r2SCAN+rVV10 gives an AbbA BccB-stacked parallel GaSe bilayer (sites lettered from the bottom, anions in capitals, doped by two symmetric gates, carriers at 300 K, atoms held fixed) (remark: not checked against measurements) a share of the carriers on layer 1 from the bottom with 0.3×10¹³ electrons per cm² of 0.52, a share of the carriers on layer 2 from the bottom with 0.3×10¹³ electrons per cm² of 0.48, a share of the carriers on layer 1 from the bottom with 1×10¹³ electrons per cm² of 0.52, a share of the carriers on layer 2 from the bottom with 1×10¹³ electrons per cm² of 0.48, a share of the carriers on layer 1 from the bottom with 3×10¹³ electrons per cm² of 0.51 and a share of the carriers on layer 2 from the bottom with 3×10¹³ electrons per cm² of 0.49.
transition-state theory on rev-vdW-DF2//r2SCAN+rVV10 predicts that the reaction Ru(PhEt)(Et-chd) → Ru(PhEt)* + Et-chd* (Ru(PhEt)(Et-chd) = (1-ethyl-1,4-cyclohexadiene)(ethylbenzene)ruthenium) at a full inhibitor layer of butanethiol (bound by BuSH → C4H9S* + ½ H2; 5.7 per nm²), less one molecule per cell, on bare Ru(0001) surface (1.57 nm² cell, gas at 10 Pa) (remark: not checked against measurements; from a constrained structure, not a true saddle; with estimated vibrations) has a Arrhenius activation energy of the reaction from the adsorbed state (250 °C) of 5.26 eV, a log10 of the rate constant of the reaction from the adsorbed state in s⁻¹ (250 °C) of -35.6 and a log10 of the reaction probability per collision (250 °C) of -48.9.
DD-r2SCAN gives manganese at the lanthanum position in hexagonal lanthana (net spin 2 μB at charge +4 and 1 μB at charge +3) (remark: the spin is unsure; may be a broken-symmetry spin state; the host itself traps this carrier about as well) a transition level above valence band (+4/+3) of 0.93 eV and a transition level below conduction band (+4/+3) of 5.10 eV.
r2SCAN predicts that Mg and Ti co-doped wurtzite GaN (8.33% and 8.33% of cation sites, respectively) ((0001) film at 0% biaxial strain, one quasi-random Ga40Mg4Ti4N48 cell) (remark: the same calculation in r2SCAN+rVV10 missed its lab check) has an optical permittivity perpendicular to c of 5.60 and an optical permittivity along c of 5.84.
RPBE//r2SCAN+rVV10 predicts that the removal of one surface atom as H2O(g) on hydroxylated rutile SnO2(110), with 4.7 terminal OH and 4.7 bridging OH per nm², after adsorbing 4.7 HF per nm² (1.29 nm² cell) (remark: not checked against measurements; an upper bound; sensitive to the slab's thickness) has a removal energy (at the easiest site found, with any ligands taken from the surface) of 0.61 eV.
PBEsol on rescaled r2SCAN geometries predicts that a single F atom inserted into amorphous Mo₂C (in one cell, at the highest saddle of the easiest endless path, with nearby atoms Mo 2.09, Mo 2.16, Mo 2.20, Mo 2.44, Mo 2.55 Å away, without zero-point energy) (remark: not checked against measurements; for H in metallic glasses such barriers are mostly above the measured ones; a learned potential made the glass) has an activation energy of permeation (per atom, from F2 gas) of 0.53 eV and an activation energy of diffusion of 2.31 eV.
RPBE//rev-vdW-DF2 gives the surface step MoCl₂* + H* → MoCl* + HCl* on the (110) face of molybdenum (remark: this method puts whole depositions too far uphill) a reaction energy (each species adsorbed separately) of 2.38 eV.
PBE0-D3(BJ)//ωB97X-D3(BJ) predicts that the gas-phase dissociative ionization e⁻ + SiPh(OMe)3 → SiPh(OMe)2⁺ + OCH3 + 2 e⁻ (remark: not checked against measurements) has a thermochemical threshold energy at 0 K of 10.67 eV.
HSE06 at r2SCAN's lattice predicts that an oxygen interstitial defect neighboring carbon at the nitrogen position in β-silicon nitride (charge +1, Cs symmetry, local vibrational mode: the highest of 2, mainly a stretch of O-C) has a harmonic wavenumber of 1775 cm-1.
HSE06 gives an As dangling bond (backed by one Al, one Ga and one In) near the interface of Al2O3 on As-terminated In0.5Ga0.5As(001) (1.0 Å into the In0.5Ga0.5As from interface 2, the lower As-terminated (001) face of In0.5Ga0.5As against Al2O3, total charge 0, reaction: As-H + H2O → As-OH + H2) (remark: one path at one site in one model; an end point may not be fully relaxed; more than one step, with one saddle converged; not checked against measurements) a reverse barrier of 0.03 eV.
PBEsol + SOC + Landauer transport gives the hcp Ru(0001) / Ir2Si-terminated MnP-type IrSi(101) junction (listed from the bottom up, matched at 12:3 surface cells, strained by up to 2.1%, close-packed rows parallel) (remark: the same calculation in r2SCAN missed its lab check on sharp joins of pure metals; an idealized interface; may not be converged) a specific resistance of 5.19 fΩ m², a mean electron reflection probability (incident from the lower Ru) of 92.1 %, a mean electron reflection probability (incident from the upper IrSi) of 40.9 % and a Landauer conductance per area of 0.1281 ×10¹⁵ S/m².
scalar-relativistic ωB97M-V gives an isolated pair of neutral He and Ru atoms (lowest electronic state found, classical scattering by the repulsive part of the potential, by centre-of-mass energy) (remark: not checked against measurements) a momentum-transfer cross section (at 100 eV) of 1.52 Å², a momentum-transfer cross section (at 300 eV) of 0.795 Å², a momentum-transfer cross section (at 1000 eV) of 0.331 Å² and a momentum-transfer cross section (at 3000 eV) of 0.117 Å².
PBE0-D3(BJ)//ωB97X-D3(BJ) gives the gas-phase dissociative electron attachment e⁻ + FeMe2 → FeMe + CH3⁻ (remark: not checked against measurements) a thermochemical threshold energy at 0 K of 2.64 eV.
r2SCAN predicts that an In atom (bonded to 6 O; to 5 O without the defect; 2.70 Å from the defect) at interstitial H (charge +1; as a hydroxyl; nearest metals Zn at 2.5 Å, Zn at 2.5 Å, Zn at 2.5 Å, In at 2.6 Å and In at 2.7 Å) in amorphous In-Ga-Zn oxide (In:Ga:Zn = 2:1:2) (remark: such values missed their lab check, which had only other elements; a learned potential made the glass; the structure isn't a minimum in HSE06) has a quadrupole coupling C_Q of ¹¹⁵In of 202 MHz and a field-gradient asymmetry η of 0.64.
rev-vdW-DF2 gives the reaction Mo((CH3)3CN)(NH2)* → Mo((CH3)3CNH)(NH)* on Mo/N-terminated β-Mo2N(001) (remark: a much lower path may exist) a N-H distance in the transition state (breaking bond) of 1.32 Å, a N-H distance in the transition state (forming bond) of 1.28 Å, a magnitude of the transition state's imaginary frequency (rigid slab) of 1476 cm-1, a net Bader charge on the adsorbate in the transition state of -0.64 e and a zero-point correction to the forward barrier of -0.17 eV.
HSE06 on r2SCAN geometries gives an O atom (bonded to 1 In, 1 Ga and 1 Zn; 2.99 Å from the defect) at an O vacancy (charge 0; the missing O was bonded to 1 In, 1 Ga and 2 Zn; nearest metals Ga at 1.5 Å, Zn at 1.5 Å, Zn at 2.3 Å, In at 2.7 Å and Ga at 3.4 Å) in a-InGaZnO (In:Ga:Zn = 1:3:2) (remark: such values missed their lab check; a learned potential made the glass) a quadrupole coupling C_Q of ¹⁷O of 6.37 MHz.
scalar-relativistic CCSD(T) predicts that a pair of neutral H and Os atoms in vacuum (lowest electronic state found, relative to the separate atoms) (remark: not checked against measurements) has an interaction energy (0.2 Å apart) of 1279.0 eV, an interaction energy (0.25 Å apart) of 776.8 eV, an interaction energy (0.35 Å apart) of 349.5 eV and an interaction energy (0.4 Å apart) of 247.9 eV.
PBEsol predicts that the polar Pca2₁ phase of Hf₀.₅Zr₀.₅O₂ with 6.25 cat.% Ce ((111) film at +2% biaxial strain, one quasi-random Hf15Zr15Ce2O64 cell, uniform polarization reversal through the tetragonal structure) (remark: not checked against measurements; the tetragonal structure is distorted) has a switching barrier of 33.5 meV per formula unit, an energy of the reversed state relative to the start, with the dopants left in place of -4.2 meV per formula unit and a spontaneous polarization (half the charge switched along c) of 46.2 μC/cm².
HSE06 ΔSCF on r2SCAN geometries predicts that Os on Al's site in wurtzite AlN (P63mc) (charge +1, atom: N with 3 Al at 1.91 Å and 1 Os at 1.96 Å, 2.0 Å from the defect) (remark: such values missed their lab check) has a core-level N 1s binding-energy shift (relative to the perfect crystal) of 1.12 eV.
RPBE + transition-state theory with a kT/h prefactor predicts that three-coordinated Si defect (2 × Si, 1 × O neighbors) near the interface of Si(001) with SiO₂ (1.2 Å into the Si from interface 1, total charge 0, reaction: Si-H → H in one of that atom's back bonds) (remark: one path at one site in one model; the same calculation in HSE06 missed its lab check) has a log10 of the zero-point-corrected forward rate per second (at 125 °C) of -10.3 and a log10 of the zero-point-corrected forward rate per second (at 400 °C) of -0.6.
r2SCAN gives a Ga atom (neighbours O at 1.83, 1.84 and 1.96 Å; nearest metal Zn at 3.02 Å; 1.87 Å from the defect) with the most spin in its sphere at an O vacancy (charge +1; the missing O was bonded to 2 Ga and 1 Zn; nearest metals Ga at 1.9 Å, Zn at 1.9 Å, Ga at 2.5 Å, Zn at 3.0 Å and Ga at 3.4 Å) in amorphous oxide of Ga and Zn in the atomic ratio 1:1 (remark: not checked against measurements; a learned potential made the glass; this method's Ga and In couplings were 30 to 70% too small in two measured radicals; the isotropic part lacks core polarization; this form is never the stable one in HSE06) an isotropic ⁶⁹Ga hyperfine coupling of 1727 MHz, a principal ⁶⁹Ga hyperfine value (smallest in size) of 1660 MHz, a principal ⁶⁹Ga hyperfine value (middle in size) of 1664 MHz and a principal ⁶⁹Ga hyperfine value (largest in size) of 1858 MHz.
rev-vdW-DF2 gives a 0°-aligned SnS₂-on-ZrS₂ heterobilayer with AbC-BcA stacking order (sites lettered from the bottom, anions in capitals, strained to a common lattice) (remark: not checked against measurements; sensitive to the choice of valence shells) an energy relative to AbC AbC stacking of 19.16 meV per unit cell and an interlayer spacing between the facing atomic planes of 3.027 Å.
PBEsol on r2SCAN+rVV10 geometries predicts that a short-circuited Ru(0001)/Hf₀.₅Zr₀.₅O₂(111)/Ru(0001) capacitor with a polar Pca2_1 film (6 cation planes thick, ordered alloy, hcp Ru strained to fit the film, abrupt single-domain model, polarization counted from cubic fluorite, with 1/2 H added for each outermost cation at its top interface, polarized toward the top interface) (remark: not checked against measurements) has a shift of the top interface's electron barrier from the stoichiometric interface's of -0.10 eV.
RPBE ΔSCF on r2SCAN+rVV10 geometries predicts that a Cl atom (in Cl4W; bonded to W, and to Ni of the surface; one of 2 alike) of reacted WCl6 (split into Cl4W (on Ni and Si) and 2 × Cl (on Si)) on NiSi(010) (clean surface, Pnma indexing, b = shortest axis) (coverage 0.89 per nm²) (remark: not checked against measurements; the thin slab distorts; the surface is metastable, as it has a lower form; other products may be lower) has a core-level Cl 2p3/2 binding-energy shift (relative to Cl bonded to W in gaseous WCl6, after adding the adsorbate-free surface's work function) of -2.58 eV.